[DD-r²SCANH with spin-orbit coupling] tungstenite (WS2) (P63/mmc, No. 194): difference between the lowest direct and fundamental band gaps (E_dir − E_g) in DD-r2SCANH = 0.56 eV
[DD-r²SCANH with spin-orbit coupling] YPO4 (P21/c, No. 14): difference between the lowest direct and fundamental band gaps (E_dir − E_g) in DD-r2SCANH = 0.01 eV
[DD-r²SCANH with spin-orbit coupling] NbNaO3 (Fd-3m, No. 227): difference between the lowest direct and fundamental band gaps (E_dir − E_g) in DD-r2SCANH = 0.36 eV
[DD-r²SCANH] BeO (Fm-3m): difference between the lowest direct and fundamental band gaps (E_dir − E_g) in DD-r2SCANH = 0.32 eV
[DD-r²SCANH] Ca2SiO4 (P-42m): difference between the lowest direct and fundamental band gaps (E_dir − E_g) in DD-r2SCANH = 0.03 eV
[DD-r²SCANH with spin-orbit coupling] AuCu3Cs4Te14Se2 (P1, No. 1): difference between the lowest direct and fundamental band gaps (E_dir − E_g) in DD-r2SCANH = 0.02 eV
[DD-r²SCANH with spin-orbit coupling] CaNbO2N (Pmc21): difference between the lowest direct and fundamental band gaps (E_dir − E_g) in DD-r2SCANH = 0.00 eV
[DD-r²SCANH] kappa-Al2O3: difference between the lowest direct and fundamental band gaps (E_dir − E_g) in DD-r2SCANH = 0.00 eV
[DD-r²SCANH with spin-orbit coupling] Na4SnTe4 (P-421c): difference between the lowest direct and fundamental band gaps (E_dir − E_g) in DD-r2SCANH = 0.00 eV
[DD-r²SCANH with spin-orbit coupling] SnCa2S4 (Cmmm, No. 65): difference between the lowest direct and fundamental band gaps (E_dir − E_g) in DD-r2SCANH = 0.00 eV
[DD-r²SCANH with spin-orbit coupling] defect chalcopyrite Ga2HgSe4: difference between the lowest direct and fundamental band gaps (E_dir − E_g) in DD-r2SCANH = 0.00 eV
[DD-r²SCANH with spin-orbit coupling] Bi2O3 (P3221, No. 154): difference between the lowest direct and fundamental band gaps (E_dir − E_g) in DD-r2SCANH = 0.13 eV
[DD-r²SCANH with spin-orbit coupling] Ag2SiO3 (Cmc21, No. 36): difference between the lowest direct and fundamental band gaps (E_dir − E_g) in DD-r2SCANH = 0.30 eV
[DD-r²SCANH with spin-orbit coupling] CaSeO4 (Imma, No. 74): difference between the lowest direct and fundamental band gaps (E_dir − E_g) in DD-r2SCANH = 0.30 eV
[DD-r²SCANH] Co2CaO4 (P4122, No. 91): difference between the lowest direct and fundamental band gaps (E_dir − E_g) in DD-r2SCANH = 0.00 eV
[DD-r²SCANH with spin-orbit coupling] BaC2 (R-3m): difference between the lowest direct and fundamental band gaps (E_dir − E_g) in DD-r2SCANH = 0.51 eV
[DD-r²SCANH with spin-orbit coupling] pyroxene-type GaBiO3: difference between the lowest direct and fundamental band gaps (E_dir − E_g) in DD-r2SCANH = 0.05 eV
[DD-r²SCANH with spin-orbit coupling] BaO (P-43m, No. 215): difference between the lowest direct and fundamental band gaps (E_dir − E_g) in DD-r2SCANH = 0.00 eV
[DD-r²SCANH with spin-orbit coupling] Y2O3 (I-42d): difference between the lowest direct and fundamental band gaps (E_dir − E_g) in DD-r2SCANH = 0.14 eV
[DD-r²SCANH with spin-orbit coupling] NbVO5 (P4/n): difference between the lowest direct and fundamental band gaps (E_dir − E_g) in DD-r2SCANH = 0.07 eV
[DD-r²SCANH with spin-orbit coupling] SrO (I-43d): difference between the lowest direct and fundamental band gaps (E_dir − E_g) in DD-r2SCANH = 0.06 eV
[DD-r²SCANH with spin-orbit coupling] CuMgCdInSe4 (Pc): difference between the lowest direct and fundamental band gaps (E_dir − E_g) in DD-r2SCANH = 0.00 eV